At the PET-OMat-S (machine-learned potential) level, rhombohedral Al6 Si5 [R$\bar{3}$c] (-1% [0001] uniaxial strain) shows a strain-induced change in total energy of 0.817 meV/atom and a uniaxial stress (tension positive) of -1.361 GPa.

According to CHGNet 0.3.0 (machine-learned potential), keatite (SiO2) [P43212] (-0.75% uniaxial strain along [001]) has a strain-induced change in total energy of 0.086 meV/atom and a uniaxial stress (tension positive) of -0.239 GPa.

At the DFT-PBEsol level, hexagonal Al1 Ti1 Zn1 [P6$_3$/mmc] (+2% [1$\bar{1}$00] uniaxial strain) shows a strain-induced change in total energy of 3.616 meV/atom and a uniaxial stress (tension positive) of 3.769 GPa.

According to PET-OMAD-S (machine-learned potential), orthorhombic C1 Hf3 Si1 [Cmcm] (biaxial ε$_∥$ = -2.4%, (001) plane) has a strain-induced change in total energy of 17.09 meV/atom and an average in-plane stress (σ$_{xx}$ + σ$_{yy}$)/2 (tensile > 0) of -7.445 GPa.

At the r2SCAN+D3(BJ) level, orthorhombic As1 Au1 S1 [Pca2$_1$] (biaxial ε$_∥$ = +3%, (001) plane) shows a strain-induced change in total energy of 13.10 meV/atom and an average in-plane stress (σ$_{xx}$ + σ$_{yy}$)/2 (tensile > 0) of 3.061 GPa.

At the PET-MAD-S 1.6 (machine-learned potential) level, orthorhombic ordered Ba$_{0.25}$Sr$_{0.75}$O$_2$ [Pmm2] (sheared by +2.25% between the [001] and [100] axes) (remark: doubtful: it relaxed to a cell whose proportions differ from the given one's by over 8%) shows a strain-induced change in total energy of 1.171 meV/atom and a shear stress of 0.914 GPa.

According to PET-OMat-S (machine-learned potential), monoclinic Al3 Co1 Ti4 [Cm] (biaxial ε$_∥$ = +0.5%, (001) plane) has a strain-induced change in total energy of 0.342 meV/atom and an average in-plane stress (σ$_{xx}$ + σ$_{yy}$)/2 (tensile > 0) of 0.720 GPa.

According to DFT (LDA), orthorhombic Be1 Cd1 Se3 Zn1 [Imm2] (-3.6% [010] uniaxial strain) has a strain-induced change in total energy of 7.573 meV/atom and a uniaxial stress (tension positive) of -3.096 GPa.

At the DFT-PBEsol level, 6H-ZnS (biaxial ε$_∥$ = -1%, (10$\bar{1}$0) plane) shows a strain-induced change in total energy of 1.965 meV/atom and an average in-plane stress (σ$_{xx}$ + σ$_{yy}$)/2 (tensile > 0) of -1.409 GPa.

At the rev-vdW-DF2 level, monoclinic Pt1 S6 Sn2 [C2/m] (biaxial ε$_∥$ = -1.5%, (001) plane) shows a strain-induced change in total energy of 2.925 meV/atom and an average in-plane stress (σ$_{xx}$ + σ$_{yy}$)/2 (tensile > 0) of -1.352 GPa.

According to rev-vdW-DF2, gray Se (sheared by +2.25% between the [0001] and [1$\bar{1}$00] axes) (remark: doubtful: it relaxed to a cell whose proportions differ from the given one's by over 8%) has a strain-induced change in total energy of 1.389 meV/atom and a shear stress of 0.798 GPa.

According to PET-MAD-S 1.6 (machine-learned potential), orthorhombic N2 Zn3 [Fmmm] (-1.2% [001] uniaxial strain) has a strain-induced change in total energy of 1.659 meV/atom and a uniaxial stress (tension positive) of -3.827 GPa.